First-principles data

Compound, Case, Theory, Remark, O K-edge XAS onset shift vs. the same atom in the defect-free structure [eV], Change in oxygen K-edge X-ray absorption centroid energy from that of the same atom without the defect [eV]
a-In-Ga-O (cation ratio In:Ga = 2:1), "O atom (neighbours In at 2.08 Å (which has 5 O), In at 2.11 Å (5 O), In at 2.18 Å (6 O); 2.24 Å from the defect) at an O vacancy (charge +2; the missing O was bonded to 3 In; nearest metals In at 2.2 Å, In at 2.3 Å, In at 2.5 Å, In at 3.4 Å and In at 3.4 Å)", r2SCAN with a full core hole, such values missed their lab check; a learned potential made the glass, -0.07, 0.43
amorphous 3:2:1 indium-gallium-zinc oxide, "O atom (neighbours Ga at 1.83 Å (which has 4 O), Zn at 2.00 Å (5 O), In at 2.38 Å (6 O), In at 2.38 Å (5 O); 2.33 Å from the defect) at an O vacancy (charge +2; the missing O was bonded to 1 In, 1 Ga and 2 Zn; nearest metals Ga at 2.3 Å, Zn at 2.3 Å, Zn at 2.5 Å, In at 2.6 Å and Zn at 3.1 Å)", r2SCAN with a full core hole, such values missed their lab check; a learned potential made the glass, 0.08, -0.34